We ran DFT (r2SCAN) on an O atom (bonded to 1 In, 1 Ga and 1 Zn; 3.34 Å from the defect) at an O vacancy holding one H (charge -1; as H on metal; the missing O was bonded to 4 In; nearest metals In at 1.9 Å, In at 2.0 Å, In at 2.5 Å, In at 2.7 Å and Ga at 3.6 Å) in low-density amorphous InGaZnO<sub>4</sub> (5.53 g/cm³) (remark: not checked against measurements; a learned potential made the glass; metals trap two of the electrons, and in HSE06 such forms are almost never as stable as charge +1; includes a lasting rearrangement of the glass; without the cell's charged background, about 0.2 eV higher per unit of positive charge; with the core hole its sign may differ) and found that its initial-state contribution to the O 1s binding energy shift from the average over O atoms in the defect-free film is -0.56 eV and its O 1s binding energy shift in the initial-state approximation, relative to the same atom without the defect is -0.27 eV.